Rh5Zn (space group P4/mmm, tetragonal), (101)-oriented surface, 5.2 Å film by DFT (PBEsol) -> work function 4.8 eV
Y6CuSe3S2 (space group C2/m, monoclinic), (010)-oriented surface, 5.9 Å film by DFT (PBEsol) -> calculated bandgap 0.0 eV
InGa4P5 (space group R3m), (11-20) surface, 5.9 Å film by DFT (PBEsol) -> ionization potential (IP) 5.4 eV
Ti2Ir6B (space group P4/mmm, tetragonal) by HISS -> DOS near E_F (about ±0.4 eV) 0.249 states/eV per atom
Cu2AgInTiSe4 (space group P-42m, tetragonal) by DFT (PBEsol) -> electron band mass 0.67 m_e
YSc2N3 (space group Cmcm, orthorhombic), (100)-oriented surface, 17.1 Å film by r²SCAN+D3(BJ) -> surface energy σ 1.9 J/m²
MgSnF6 (space group R-3, rhombohedral), (11-20)-oriented surface, 5.3 Å film by DFT (PBEsol) (remark: doubtful: the cells may differ in a second way, such as a distortion that only some of them made, so their differences needn't come from the stated change) -> calculated smallest direct gap 5.126 eV
TaNi5 (space group Cmmm, orthorhombic), Sc_Ta defect, 1 in 6 by HSE12 -> DOS near E_F (about ±0.4 eV) 0.388 states/eV per atom
Sr2MgZn4Si3 (space group P-4m2, tetragonal), neutral V_Sr defect, 30-atom cell by DFT (PBEsol) -> DOS near E_F (about ±0.4 eV) 0.298 states/eV per atom
Mo2Ga2C (space group P63/mmc), Al substituting for Ga, 1 in 16 by DFT (PBEsol) -> DOS near E_F (about ±0.4 eV) 0.412 states/eV per atom
CaAg2Se2 (space group P-3m1, trigonal), (11-20)-oriented surface, 6.4 Å film by r²SCAN+D4 -> electron affinity 3.6 eV
ScCuSeS (space group Cm) by r²SCAN+D3(BJ)-ATM -> atomic volume 19 Å³/atom